When the Ir(CH2CHCH2)3/NH3 thermal ALD process for Ir on Ir(211) (doses: 10 Pa for 2 s then 100 Pa for 10 s, with 5 s purges) is calculated with a mean-field microkinetic model on optB88-vdW//rev-vdW-DF2 (worse than guessing on published processes) (remark: this model missed its lab check; every site acts as a step edge in the model; the precursor already loosens a ligand as it lands; the model has no sink for the precursor's carbon, so any that stays limits growth; no growth of Ir, with solid C favoured; that may be false, as this functional puts deposition too far uphill; a gap in growth may be false, as a full layer can jam in the model), the net number of Ir atoms deposited per unit area per cycle at 200 °C is 0.016 atoms/nm².